Simulation summary

Calculations on CdLiPTe4 [I-4, No. 82] (-2.4% [110] uniaxial strain) with PET-OMat-S (machine-learned potential) yield a total energy per atom referenced to zero strain of 0.717 meV atom⁻¹ and a σ (uniaxial, tension positive) of -0.266 GPa.
With GGA-PBEsol, we obtain for In2Zn2CdO6 [R3m, No. 160] (biaxially strained by +3% in the (11-20) plane, cell otherwise fixed) (remark: doubtful: two programs disagree under PBEsol) a total energy per atom referenced to zero strain of 20.79 meV atom⁻¹.
With GGA-PBEsol, we obtain for InAgGeSe4 [I-4, No. 82] (+1% [001] uniaxial strain) a total energy per atom referenced to zero strain of 0.241 meV atom⁻¹ and a σ (uniaxial, tension positive) of 0.307 GPa.
With PET-OMat-S (machine-learned potential), we obtain for Zr2PdSb3 [P-4m2] (-1.5% biaxial strain in the (001) plane) a total energy per atom referenced to zero strain of 4.523 meV atom⁻¹ and an avg. in-plane stress (+ = tension) of -2.186 GPa.
Calculations on Ga2InBAs4 [R3m, No. 160] (biaxial ε∥ = -0.8%, (0001) plane) with PET-MAD-S 1.6 (machine-learned potential) yield a total energy per atom referenced to zero strain of 1.233 meV atom⁻¹ and an avg. in-plane stress (+ = tension) of -1.160 GPa.
Calculations on Cd5Mg2STe6 [R3m, No. 160] (biaxial ε∥ = +2.4%, (0001) plane) with PET-MAD-S 1.6 (machine-learned potential) yield a total energy per atom referenced to zero strain of 7.909 meV atom⁻¹ and an avg. in-plane stress (+ = tension) of 1.512 GPa.
Calculations on Cd2Hg4STe5 [P3m1] (+1.5% uniaxial strain along [1-100], other dimensions held) with GGA-PBEsol yield a total energy per atom referenced to zero strain of 1.382 meV atom⁻¹ and a σ (uniaxial, tension positive) of 0.920 GPa.
With MACE-MPA-0 (machine-learned potential), we obtain for B11 AgTi (+1.6% [110] uniaxial strain) a total energy per atom referenced to zero strain of 0.747 meV atom⁻¹ and a σ (uniaxial, tension positive) of 0.882 GPa.